1. CuCl(110), ligand transfer Cl* + HI → I* + HCl, which hands I to a top Cu atom (originally bonded to 3 Cl), 1.60 nm² cell: r2SCAN+rVV10 (remark: not checked against measurements; the whole slab distorted, so it may not be the real surface) pre-reaction adsorption energy, negative for a bound state -0.47 eV, ΔE_rxn (separated reactants → separated products) -0.45 eV, final-state energy before desorption, relative to the separated reactants -0.29 eV, energy of the separated products relative to the separated reactants, in the most stable surface configuration found -0.56 eV
2. first-order saddle point on the gas-phase protolysis pathway from Si(OCH3)4 + CH3SH to Si(OCH3)3(SCH3) + CH3OH, singlet pathway: ωB97X-D3(BJ) breaking Si–O bond length 1.79 angstrom, Mayer bond order of the scissile silicon–oxygen bond 0.77, breaking H–S bond length 1.77 angstrom, Mayer bond order of the scissile hydrogen–sulfur bond 0.40, bond-forming Si···S distance 2.57 angstrom, Mayer bond order (MBO) of the Si–S bond being formed 0.61
3. single Bi atom adsorbed at an A-type, square-microfaceted step of Ti(0001): transition-state theory on PBEsol (remark: the same calculation in r2SCAN+rVV10 missed its lab check on barriers; the prefactor is assumed, and may be tenfold off) single-path rate of adatom descent at the step via atomic exchange at 25 °C 3.7e+10 s⁻¹
4. Sb-doped rutile GeO2 (P42/mnm) with 4.17% of the Ge sites substituted (1.5×10²¹ cm⁻³), neutral dopants on a regular lattice, r2SCAN cell of the dopant-free crystal, SOC off: HSE06 on r2SCAN geometries (remark: not checked against measurements) VBM energy of the doped crystal relative to the pristine VBM, after alignment at the host cores -0.072 eV, Bloch character retained by the valence band edge 99 %, VBM weight on Sb 0.0 %, CBM energy of the doped crystal relative to the pristine CBM, after alignment at the host cores -0.265 eV, unfolded weight at the conduction band edge Ec 98 %, Sb character at the bottom of the conduction band 6.0 %
5. cubic TiN (space group Fm-3m, #225), open step edge running parallel to [11-2] on Ti-terminated (111) terraces, step one layer high on the unreconstructed (153) vicinal surface (terrace width 4.5 Å), edge termination ranked second in PBEsol energy at midway μ, least-coordinated atom Ti, 2-fold, same composition as bulk and terraces: GGA-PBEsol (remark: the same calculation in r2SCAN+rVV10 missed its lab check; the unreconstructed terrace may be unstable against steps) energy to form one repeat length of step edge 647 meV, ledge energy per unit length 125.4 meV/Å
6. reaction Ir(CH2CH)(acac)* → Ir(acac)* + CH2CH* on Ir(100), acac: acetylacetonate: rev-vdW-DF2 (remark: this method missed its lab check) activation barrier relative to the adsorbed reactant 0.72 eV
7. PH_ads → H_ads + P_ads on the (111) surface of copper: r2SCAN+rVV10//rev-vdW-DF2 (remark: not checked against measurements) reaction energy for separately adsorbed reactants and products -0.11 eV
8. single molybdenum adatom supported on monolayer ZrS2 in the 1T phase: rev-vdW-DF2 (remark: the same calculation in r2SCAN+rVV10 missed its lab check on barriers; assumes that the spin changes freely along the path) ΔE_hop, easy direction 1.546 eV
9. freestanding Hf0.5Zr0.5O2 membrane with (001) faces and 6 cation layers, derived from the antipolar orthorhombic Pbca polymorph, indexed on a 10.0 × 5.2 × 5.1 Å cell, Hf and Zr in alternate planes, bare, doped with 1 Ge for Hf per 53 Å² cell, dopants in the outermost cation layer: r2SCAN on r2SCAN+rVV10 geometries (remark: not checked against measurements) solution energy (rutile GeO2 consumed, monoclinic HfO2 formed) -0.225 eV per Ge, vacuum-level step change ΔΔE_vac (doped minus undoped, dopant side minus opposite side) 0.23 eV
10. a-In–Ga–Zn–O with cation ratio In:Ga:Zn = 1:4:1, Ga atom (with a share of the trapped electrons; neighbours O at 1.92, 1.93, 2.11 and 2.11 Å; nearest metal Ga at 2.48 Å; 2.54 Å from the defect) at an O vacancy holding one H (charge -1; as H on metal; the missing O was bonded to 1 In and 3 Ga; nearest metals Ga at 1.8 Å, Ga at 2.0 Å, In at 2.5 Å, Ga at 2.5 Å and Ga at 3.1 Å): LAK on r2SCAN geometries (remark: such values missed their lab check; a learned potential made the glass; metals trap two of the electrons, and in HSE06 such forms are almost never as stable as charge +1) quadrupole interaction constant C_Q of the ⁷¹Ga nucleus -29.7 MHz, ηQ 0.19
11. wurtzite AlN (space group P63mc), Ge on Al's site next to interstitial H, charge +1, spin 1/2, about Cs symmetry, nucleus: Al with 4 N at 1.88 to 1.96 Å and 1 H at 1.99 Å, 1.99 Å from the atom with the most spin, mean of 2 alike: DD-PBE0 on HSE06 geometries (remark: this charge is never the stable one; the isotropic part lacks core polarization) isotropic hyperfine parameter a for ²⁷Al -12.8 MHz, ²⁷Al anisotropic hyperfine constant b (A∥ = a + 2b) 1.26 MHz
12. amorphous oxide of In and Ga in the atomic ratio 2:1, O atom (bonded to 4 In; 2.93 Å from the defect) at interstitial H (charge +1; as a hydroxyl; nearest metals In at 2.6 Å, Ga at 2.6 Å, In at 2.7 Å, In at 2.8 Å and In at 3.5 Å): r2SCAN meta-GGA (remark: not checked against measurements; a learned potential made the glass; without the cell's charged background, about 0.2 eV higher per unit of positive charge; with the core hole its sign may differ) O 1s binding energy shift without final-state effects, relative to the O average in the defect-free film 0.09 eV, initial-state O 1s core-level shift (CLS) from the same atom's binding energy in the pristine structure 0.00 eV
13. a-Si:H with 10 at.% H (H12Si108 model), reaction Si-H + NH3 → Si-NH2 + H2 of one molecule with one Si-H bond, for a typical Si–H bond of 1.5 Å, d(Si–H) = 1.50 Å and d(Si–Si) = 2.33, 2.35, 2.48 Å at the attacked Si, departing H coordinated to 1 Si: rev-vdW-DF2 on r2SCAN+rVV10 geometries (remark: not checked against measurements; a learned potential made the glass; other bonds change too; some cells of the glass have a lower form; the molecule is no longer intact at the start) pre-reaction complex (PRC) formation energy from the free gas molecule and the empty glass host 0.60 eV
14. α-cristobalite SiO2(101) with 4.9 single silanols per nm², band of the torsion of OH bonded to Si (mixed with the bend of OH bonded to Si; one mode per cell) at the reacting site after the step O-HfI3* + NH3 → O-HfI2(NH2)* + HI (earlier: HfI4 binds at O-H and loses I as HI), 1.6 nm² cell: r2SCAN+rVV10 (remark: such values missed their lab check in r2SCAN+rVV10; the product may have lower forms) harmonic vibrational frequency 862 cm^-1
15. O vacancy near the amorphous SiO2/β-Ga2O3(-201) interface, 1.0 Å into the β-Ga2O3 from interface 1, total charge +2, reaction: H in the O vacancy + H on a nearby anion → the vacancy + H2: HSE06 hybrid DFT (remark: one path at one site in one model; not checked against measurements) activation barrier in the forward direction 1.51 eV, energy of the transition state relative to the final state 1.31 eV, ΔE_rxn 0.20 eV
16. triclinic Ge4SeS3 (space group P-1, #2), Cr_Ge defect, chemically ordered alloy, 2i position bonded to 2 sulfur and 1 selenium atoms at 2.48 Å on average, referenced to the pure elemental phases: rev-vdW-DF2 with HSE06 band edges (remark: not checked against measurements) midgap formation energy 0.44 eV, thermodynamically stable charge state at EF = E_VBM + Eg/2 0.00 e
17. Ge (space group Fd-3m, #227), ordered alloy with zinc at a site fraction x = 1/16 on the germanium sublattice, charge-neutral Ge15Zn cell with F-43m symmetry, under [111] uniaxial tensile stress, remaining stresses zero: GGA-PBEsol true tensile stress at 1% strain 1.01 GPa, true tensile stress at 2.5% strain 2.46 GPa, true tensile stress at 5% strain 4.74 GPa, true tensile stress at 7.5% strain 6.94 GPa, true tensile stress at 10% strain 9.00 GPa, true tensile stress at 12.5% strain 10.7 GPa
18. (B, Ta) co-doped TiO2 in the α-PbO2 structure (1 B and 1 Ta on Ti sites per 16 f.u.), energetically preferred among sampled configurations, mechanically free, P1 structure: r2SCAN+rVV10 (remark: not checked against measurements; the α-PbO2-type cell's phonons weren't tested) average Ti–ligand bond length 1.936 angstrom, effective number of nearest neighbors around Ti 5.4, average Ta–ligand bond length 1.976 angstrom, effective number of nearest neighbors around Ta 5.8, average B–ligand bond length 1.388 angstrom, effective number of nearest neighbors around B 3
19. Ag(111) (clean surface), ordered monolayer of the carboxylic acid C13H23F3O2 (R-COOH → RCOO* + ½ H2, R = 12,12,12-trifluorododecyl), grafting density 4.63 molecules/nm², 1 per simulation cell: rev-vdW-DF2 (remark: this kind of calculation missed its lab check; such changes were mostly too negative) ΔΦ 1.09 eV
20. a-In–Ga–Zn–O with cation ratio In:Ga:Zn = 1:3:2, O atom (bonded to 2 In, 1 Ga and 1 Zn; to 2 In and 1 Ga without the defect; 3.07 Å from the defect) at an O vacancy (charge 0; the missing O was bonded to 1 In, 1 Ga and 2 Zn; nearest metals In at 1.5 Å, Zn at 1.8 Å, Ga at 2.0 Å, Zn at 2.5 Å and Ga at 3.6 Å): HSE06 on r2SCAN geometries (remark: such values missed their lab check; a learned potential made the glass) ¹⁷O quadrupole coupling C_Q (eQV_zz/h) 2.68 MHz
21. tetragonal Al3Nb (space group I4/mmm, #139), solute Mg atoms, chemical potentials bounded by the elemental phases or spontaneous vacancy formation, competing compounds not considered: RPBE on r2SCAN geometries (remark: the same calculation in r2SCAN missed its lab check) activation energy for Al-vacancy-mediated diffusion at equilibrium under Nb-rich conditions, referenced to the most stable site 2.52 eV, activation energy for Al-vacancy-mediated diffusion at equilibrium under Al-rich conditions, referenced to the most stable site 3.08 eV
22. amorphous oxide of Ga and Zn in the atomic ratio 1:1, Ga atom (with a share of the trapped electrons; neighbours O at 1.85, 1.99 and 2.05 Å; nearest metal Zn at 2.36 Å; 2.46 Å from the defect) at interstitial H (charge -1; as a hydroxyl; nearest metals Ga at 2.5 Å, Ga at 2.6 Å, Zn at 2.6 Å, Zn at 2.9 Å and Zn at 3.4 Å): r2SCAN meta-GGA (remark: not checked against measurements; a learned potential made the glass; metals trap two of the electrons; includes a lasting rearrangement of the glass; without the cell's charged background, about 0.2 eV higher per unit of positive charge; with the core hole its sign may differ) Ga 1s binding energy shift without final-state effects, relative to the Ga average in the defect-free film -0.26 eV, initial-state Ga 1s core-level shift (CLS) from the same atom's binding energy in the pristine structure -0.08 eV
23. hydroxylated anatase TiO2(001), OH_t density = 4.7 nm⁻² (t = terminal), reaction O-TiI3* + H2O → O-TiI2(OH)* + HI (co-reactant's ligand exchange; following O-H* + TiI4 → O-TiI3* + HI; the grafted Ti is bonded to one O and one OH of the surface), 1.28 nm² surface cell: r2SCAN+rVV10 (remark: the saddle covers only part of the step) zero-point energy correction to the activation energy from the adsorbed state -0.03 eV, change in the transition-state energy on including ZPE, versus separated reactants 0.08 eV
24. 4H-SiC, Rh_Si defect, 4H polytype, charge -1, spin 1, on the hexagonal site of Si, about Cs symmetry, nucleus: C with 3 Si at 1.83 Å and 1 Rh at 2.08 Å, 2.08 Å from the atom with the most spin: HSE06 hybrid DFT (remark: the ground state is unsure) ¹³C hyperfine A-tensor eigenvalue closest to zero 11.0 MHz, principal ¹³C hyperfine coupling constant of intermediate magnitude 13.3 MHz, principal ¹³C hyperfine coupling constant of largest magnitude 32.2 MHz, core-polarization contribution to the ¹³C isotropic hyperfine coupling constant -7.63 MHz
25. Ti-doped ZnO (P63mc, 1.39% of Zn sites substituted, 5.9×10²⁰ cm⁻³), neutral dopants on a regular lattice, r2SCAN cell of the dopant-free crystal, SOC off: r2SCAN meta-GGA (remark: not checked against measurements) valence band edge shift due to doping (lowest split component) -0.307 eV, SW of the lowest VBM sublevel 17 %, ΔE on doping of the 2nd-lowest split VBM level 0.057 eV, share of the valence-band-edge spectral weight in the second-lowest split level 74 %
26. clean InP(110) slab, reaction Zn(C2H5)2(g) → ZnC2H5* + C2H5* (dissociative adsorption; ZnC2H5 goes to the P atom and C2H5 to the In atom) at two top atoms that face each other across a trough (bare In and bare P), 1.47 nm² supercell: r2SCAN+rVV10 change in outward electric dipole moment per cell on forming the activated complex from the unreacted surface 0.10 e Å, product-state change in the outward cell dipole, referenced to the surface before the step 0.18 e Å
27. reaction Ru(PhEt)(chd)(g) → Ru(s) + PhEt(g) + chd(g), PhEt: ethylbenzene, chd: 1,3-cyclohexadiene: RPBE//rev-vdW-DF2 (remark: this method missed its lab check, putting depositions too far uphill) ΔE_rxn (electronic) -1.13 eV, ΔG_rxn (200 °C, each gas at 1 bar) -2.07 eV, ΔG_rxn (300 °C, each gas at 1 bar) -2.26 eV, ΔG_rxn (400 °C, each gas at 1 bar) -2.44 eV
28. HfO2 on Si(001), Si atom (bonded to 1 O at 1.70 Å and 2 Si at 2.41 to 2.43 Å; 3.9 Å from the defect's centre; 0.3 Å into the Si from the interface) at an O vacancy with added H (charge +1; 1.7 Å into the amorphous HfO2 from the interface) in a stack: HSE06 hybrid DFT (remark: one small model of the interface; atoms move off their sites; the passivant doesn't stay bonded at the defect) Si IAO charge (ground state) 0.46 e
29. initially bare tetragonal SrTiO3(001), SrO-ended, after replacing 2.5 O per nm² by 2 F each, 1.21 nm² cell: r2SCAN+rVV10 valence-band maximum (VBM) of the upper half-slab on the absolute vacuum scale -5.89 eV, CBM of the slab's upper half vs. vacuum -3.32 eV
30. Ga2O3 in the amorphous state, Ga atom (with a share of the trapped electrons; neighbours O at 1.83, 1.87 and 1.97 Å; nearest metal Ga at 2.52 Å; 1.8 Å from the defect) at an O vacancy (charge 0; the missing O was bonded to 3 Ga; nearest metals Ga at 1.4 Å, Ga at 1.8 Å, Ga at 2.2 Å, Ga at 2.8 Å and Ga at 3.0 Å): r2SCAN ΔSCF (remark: not checked against measurements; a learned potential made the glass) Ga 2p core-level shift (CLS) from the mean Ga binding energy in the pristine film -0.45 eV
31. baddeleyite (ZrO2), Ta_Zr-V_O associate, charge 0, spin 1/2, on the O site with 4 Zr at a mean 2.21 Å, about C1 symmetry, nucleus: Ta with 6 O at 2.03 to 2.22 Å, part of the defect and with the most spin: HSE06 hybrid DFT (remark: transition-metal guests' couplings missed their lab check; much of the isotropic part may be the PAW potential's error; the PAW potential made test molecules' isotropic parts too large; the orbital term is left out, and may be large; the isotropic part lacks core polarization; in a test radical the isotropic part was over 25% off the all-electron value) isotropic hyperfine coupling constant of ¹⁸¹Ta -246 MHz
32. gas-phase dissociation WCl5(NHtBu)⁻ → WCl5⁻ + NHtBu: ωB97M-V//ωB97X-D3(BJ) (remark: not checked against measurements; far from the other functionals) dissociation energy at 0 K 2.40 eV